crystal	space group	theory	remark	compression modulus [GPa]
ordered Mg₀.₂₅Cd₀.₂₅Zn₀.₅O	Amm2	PET-OMAD-S (machine-learned potential)	-	113
K₂PtTe₂ (potassium platinum telluride)	Cmc2₁	SevenNet-0 (machine-learned potential)	-	19
Zr₂Nb₅ intermetallic	R3̄m	SevenNet-l3i5 (machine-learned potential)	doubtful: it relaxed to a cell whose proportions differ from the given one's by over 8%	134
Sc₃Ti₃W₂Zn₄ intermetallic	I4/mmm	PBEsol	-	111
Ti₂N₂O	Cmc2₁	MACE-MPA-0 (machine-learned potential)	-	70
Rh7Co	Fm-3m	HSE06	not the ground state	262
SrAu₃Zn₂ intermetallic	P6/mmm	SevenNet-0 (machine-learned potential)	-	84
Cs₃La₃Te₂S₄	P1	MACE-MPA-0 (machine-learned potential)	-	27
In₅N₂P₃	R3m	PET-MAD-S 1.6+D3(BJ) (machine-learned potential)	-	87
Ba₄Y₃LuO₁₀ (barium yttrium lutetium oxide)	Cm	PBEsol	-	91
IrInO4	I41md	SevenNet-l3i5 (machine-learned potential)	-	190
Y2PtCu	Amm2	PBEsol	-	94
HgPAs	R3m	PBEsol	-	26
ordered NaMg₀.₅Hg₀.₅F₃	R3	PBEsol	-	60
Ca₃SbCl₃	Pm3̄m	MACE-MPA-0 (machine-learned potential)	-	33
Na₂LiAg₃C₆ (sodium lithium silver carbide)	R32	PBEsol	-	33
CdAlBiS (cadmium aluminum bismuth sulfide)	R3m	r²SCAN	-	49
ZnIn₂SeS₃	Cm	PBEsol	-	37
Ta₄ZrNbC₂N₄	Cm	PBEsol	-	285
Cd₅ZnS₄Te₂	P3m1	Stillinger-Weber (force field)	-	62
In₃GaAs₃Bi	R3m	PBEsol	-	52
TaPtAl	I4mm	PBEsol	-	211
HfRh₂Pt intermetallic	P4/mmm	PBEsol	-	253
HfZn3	P4/mmm	HSE06	-	91
K₂CaTe₂ (potassium calcium telluride)	Ibam	PBEsol	-	15
Mg₆Ga₃SiGe₂	C2	PBEsol	-	58
Co₂Ga₂Ge (cobalt gallium germanide)	P3̄m1	HSE06	-	169
BeZn₂Ge₃As₆	C2	SevenNet-0 (machine-learned potential)	-	59
La₂RuCuZn₄ intermetallic	Amm2	PET-MAD-S 1.6 (machine-learned potential)	-	74
WRuAl₂ intermetallic	Ama2	SevenNet-l3i5 (machine-learned potential)	doubtful: it relaxed to a cell whose proportions differ from the given one's by over 8%	171
KSnH (potassium tin hydride)	P2₁/m	PBEsol+SOC	-	16
Mg2IrCuN2	Pmmm	MACE-MPA-0 (machine-learned potential)	-	129